Compound	Symmetry	Functional	Result
double perovskite Sr<sub>2</sub>NdTaO<sub>6</sub>	-	DFT (r2SCAN)	elastic constant (C46) 9.6 GPa
cryolite-type sodium hexafluorochromate(III)	-	r²SCAN+U	elastic constant (C11) 87.1 GPa; elastic constant (C12) 42.4 GPa; elastic constant (C13) 29.7 GPa; elastic constant (C22) 108 GPa; elastic constant (C23) 31.8 GPa; elastic constant (C33) 91.7 GPa
ScAlSe₃	Pnma, No. 62	r²SCAN+rVV10	elastic constant (C11) 49.0 GPa; elastic constant (C12) 19.5 GPa; elastic constant (C13) 29.6 GPa; elastic constant (C22) 99.5 GPa; elastic constant (C23) 13.1 GPa; elastic constant (C33) 50.0 GPa
C<sub>12</sub>H<sub>22</sub>Au<sub>2</sub>Cl<sub>6</sub>F<sub>4</sub>P<sub>2</sub>	C2/m	r²SCAN+rVV10	elastic constant (C11) 21.2 GPa; elastic constant (C12) 6.3 GPa; elastic constant (C13) 11.5 GPa; elastic constant (C22) 23.2 GPa; elastic constant (C23) 5.6 GPa; elastic constant (C33) 20.6 GPa